Calculated properties

| Crystal | Space group | Case | Theory | WF [eV] |
|---|---|---|---|---|
| HfTiSe$_{2}$Te$_{2}$ | Cm | nanosheet, 3 ML | HSE06+D3(BJ) | 4.97 |
| WPt2Ni | - | (100) film, about 10 Å thick ({110} on the underlying tetragonal axes), with Mn for the outermost Ni | HSE06 | 5.01 |
| RuFeIrSi(110) surface | F$\bar{4}$3m | 6.2 Å thick film | r2SCAN | 4.82 |
| Ba4SiGe | R-3m | (11-20) surface, 8.3 Å film | HSE06 | 2.64 |
| AlHfIr2Sr (100) surface | I-4m2, tetragonal | 8.5 Å film | PBEsol | 3.58 |
| CaPt$_{2}$GaSn(100) surface | P4/nmm | 8.5 Å thick film | r2SCAN+SOC | 4.00 |
| IrRhNi$_{2}$Al$_{4}$(11$\bar{2}$0) surface | R$\bar{3}$m | 6.2 Å thick film | vdW-DF2 | 5.01 |
| tetraberyllium boride(100) surface | P4/nmm | 10.0 Å thick film | HISS | 4.88 |
| Ir$_{2}$AuZn$_{3}$(110) surface | P4/mmm | 8.7 Å thick film | r2SCAN+SOC | 5.02 |
| GaAlP$_{2}$(0001) surface | R$\bar{3}$m | 12.9 Å thick film | r2SCAN+D4 | 4.52 |
| AgCuS$_{6}$ | C2/m | nanosheet, 1L | HISS | 5.73 |
| ScNi | - | (110) film, about 9 Å thick, with Pt for the outermost Ni | r2SCAN | 3.65 |
| Ti$_{3}$Te$_{2}$ | I4/mmm | nanosheet, 1L | vdW-DF2 | 4.31 |
| Hf$_{5}$Zn$_{3}$(110) surface | P4/mmm | 4.5 Å thick film | r2SCAN | 4.20 |
| BaIr$_{2}$B$_{2}$(101) surface | I4/mmm | 3.7 Å thick film | r2SCAN | 4.29 |
| RuRhCoAl(11$\bar{2}$0) surface | P3m1 | 4.1 Å thick film | HSE06 | 4.33 |